DFT results

V7W2Mo2(001) slab (C2/m, no. 12), d_slab = 11.4 Å by DFT-HSE06 (remark: doubtful: it includes the strain energy of another functional's geometry) -> surface formation energy 3.1 J/m2
Nb3VGa2C2 (P3m1, no. 156), Ge-on-Ga substitution (next to 6 Ga, 3 Nb and 3 V), substitution level 1/8 by DFT-r2SCAN -> lattice parameter along the a axis 3.101 Å, c-axis length 13.26 Å, mean dopant-site bond length (CN = 12) 2.917 Å, relative change in volume per atom -0.087 %
La4Pt3Ag (Pmm2, no. 25), Au-on-Ag substitution, substitution level 1/4 by PET-OMat-S (machine-learned potential) -> substitution energy E_sub -1.2 eV
ScHCl (R-3m, no. 166), Bi-on-Sc substitution, substitution level 1/8 by rVV10 -> substitution energy E_sub 4.2 eV
Hf3TaRu4 (P4/mmm, no. 123), Mn-on-Hf substitution (site 2 of 2), substitution level 1/12 by DFT-r2SCAN -> average DOS within approximately ±0.4 eV of the Fermi level 0.407 states/eV per atom, spin polarization near E_F 10.78 %, total spin moment m_s of the cell 5.375 μ_B, largest on-site spin moment 4.199 μ_B
Cd2Zn3S4Se (I-4m2), (100) surface, 3.9 Å film by DFT-HSE06 -> ionization potential (IP) 6.4 eV
AlVO4 (P2/c, no. 13), Ge-on-Al substitution, substitution level 1/4 by PBEsol+DMFT -> largest screened d-shell local moment in the paramagnetic phase 0.970 μ_B, maximum instantaneous local moment of a d shell 1.592 μ_B
CaCu6O8 (Fm-3m, no. 225), Cl-on-O substitution, substitution level 1/32 by DFT-r2SCAN -> average DOS within approximately ±0.4 eV of the Fermi level 0.450 states/eV per atom
KScO2(11-20) slab (P63/mmc, no. 194), d_slab = 4.8 Å by DFT-HSE06 -> theoretical energy gap 3.2 eV
GaAl5P4As2 (P3m1, no. 156) by DFT-HSE06 -> heat of formation -0.7 eV atom⁻¹
Sc5PtIn4 (P4/mmm) by DFT-PBEsol -> bulk elastic modulus 81 GPa
Sr3BiO6 (R-3, no. 148), Sb-on-Bi substitution (site 2 of 2), substitution level 1/4 by DFT-r2SCAN -> average DOS within approximately ±0.4 eV of the Fermi level 0.901 states/eV per atom
La4HfAs5(100) slab (I4, no. 79), d_slab = 9.4 Å by r2SCAN+SOC -> work function 3.1 eV
CaSiN2 (I-42d, no. 122), Bi-on-Si substitution, substitution level 1/16 by r2SCAN+D3(BJ)-ATM -> total spin moment m_s of the cell 1 μ_B, largest on-site spin moment 0.147 μ_B
NbMo4SSe9, neutral Nb-on-Mo antisite (next to 6 Se) in a sheet, 30-atom cell by DFT-PBEsol -> average DOS within approximately ±0.4 eV of the Fermi level 0.532 states/eV per atom
Co2PtAl3, (110) film, about 8 Å thick (on the ordered crystal's own axes) by HISS (remark: doubtful) -> work function 4.9 eV
Fe2ZnAl (I-4m2), (100) surface, 5.4 Å film by DFT-PBEsol -> surface formation energy 2.1 J/m2
Zr2Ag3 (P4/nmm), (100) surface, 3.5 Å film by DFT-HSE06 -> work function 3.7 eV
spinel Mg2SiO4, Mo-on-Si substitution, substitution level 1/8 by DD-r2SCANH (remark: doubtful) -> theoretical max. energy gap near E_F 5.835 eV; vs experiment: undoped Mg2SiO4 (forsterite, Pnma): band gap = 8.8 eV (298 K, approximate value)
Mg2Hf2Ti (I4/mmm, no. 139), Zn-on-Mg substitution, substitution level 1/10 by DFT-r2SCAN -> substitution energy E_sub -0.1 eV
ordered Rb0.5K0.5N2(010) slab (C2/m, no. 12), d_slab = 4.4 Å by r2SCAN+SOC -> work function 1.3 eV
RbO8 (C2/m) by DFT-PBEsol -> lattice parameter along the a axis 9.441 Å, lattice constant b 5.401 Å, c-axis length 6.581 Å, density 2.840 g cm⁻³, mean distance to the closest neighbouring atom 1.411 Å, conventional unit-cell parameter β 131.9 °
Mg2Cd3SSe4 (Cm, no. 8) by DFT-HSE06 -> median photon energy of the optical transitions 6.512 eV
ordered Mg0.5Cd0.5S(010) slab (Pmc21, no. 26), d_slab = 7.0 Å by BEEF-vdW -> theoretical energy gap 2.5 eV